Simulation summary

r2SCAN+rVV10 gives SiMe3(NMe2) adsorbed on GaN(0001), with three F for every four top Ga atoms (molecularly adsorbed at 0.95 per nm²) (remark: the slab has an unscreened polarization field; a bond of the surface opens) a shortest N(adsorbate)-Ga(surface) bond length of 2.10 Å, a maximum adsorption-induced Si–N bond length change of 0.165 Å, a maximum adsorption-induced C–N bond length change of 0.059 Å and a maximum adsorption-induced Si–C bond length change of -0.022 Å.